Calculations on a (20-21) grain boundary in Ru with O in hole 2, in a 3-fold cell with PET-MAD (a learned potential) yield a segregation energy per defect of -0.9 eV and an excess volume of 0.183 Å.

Calculations on a Ru (11-21) grain boundary with interstitial S at sites 1 and 2 and substitutional S at both the loose and tight sites with r2SCAN meta-GGA yield a segregation energy per defect of -1.97 eV, a boundary energy of -4.98 J/m² and an excess volume of 2.70 Å.

Calculations on a Σ19(331) grain boundary in Rh (structure 2, 3× supercell) with H at interstitial site 2 and substitutional O at the tight site with r²SCAN (on a learned potential's structure, coarse mesh) yield a segregation energy per defect of -0.21 eV and a boundary energy of 1.28 J/m².

Calculations on a Σ5(310) grain boundary in Mo with S for its roomy atom, in a 3-fold cell with PET-MAD (a learned potential) yield a segregation energy per defect of -1.34 eV, a boundary energy of 1.19 J/m² and an excess volume of 0.487 Å.